Calculated properties

r2SCAN run on TiW2 in P-3m1 finished: ε_1 at 633 nm = -0.11, ε_2 at 633 nm = 22
r2SCAN run on YHfPt2 in P2_1/m finished: ε_1 at 633 nm = -2.9, ε_2 at 633 nm = 22
r2SCAN run on ZrW6Mo5 in Immm finished: ε_1 at 633 nm = -1.2, ε_2 at 633 nm = 26
r2SCAN+rVV10 run on Tl5PaS6 in C2/m finished: ε_1 at 633 nm = 8.2, ε_2 at 633 nm = 5.4
r2SCAN run on CrMnNiGa in F-43m finished: ε_1 at 633 nm = 3.8, ε_2 at 633 nm = 17
r2SCAN+rVV10 run on Y4BiS2 in Cmcm finished: ε_1 at 633 nm = -0.84, ε_2 at 633 nm = 11
r2SCAN+rVV10 run on Ba11Sb10 in Immm finished: ε_1 at 633 nm = 12, ε_2 at 633 nm = 11
r2SCAN run on BaPdAl4 in Pmma finished: ε_1 at 633 nm = 1.2, ε_2 at 633 nm = 21
r2SCAN run on ScCoGa2 in Pnma finished: ε_1 at 633 nm = 3.7, ε_2 at 633 nm = 22
r2SCAN run on Y3Al3Si2 in Cmcm finished: ε_1 at 633 nm = 4.8, ε_2 at 633 nm = 23
r2SCAN+U run on Mg6MnCrO8 in P4/mmm finished: ε_1 at 633 nm = 2.5, ε_2 at 633 nm = 0.23
r2SCAN run on Zr6MoAu in I4/mmm finished: ε_1 at 633 nm = -4.2, ε_2 at 633 nm = 27
r2SCAN run on Hf4Rh12P in Im-3m finished: ε_1 at 633 nm = 13, ε_2 at 633 nm = 20
r2SCAN run on LaPt3Ge in P4mm finished: ε_1 at 633 nm = -6.6, ε_2 at 633 nm = 19
r2SCAN run on Mg6NiPt5 in Cmmm finished: ε_1 at 633 nm = -9.8, ε_2 at 633 nm = 17
r2SCAN run on NiSiAsP2 in Cm finished: ε_1 at 633 nm = 13, ε_2 at 633 nm = 13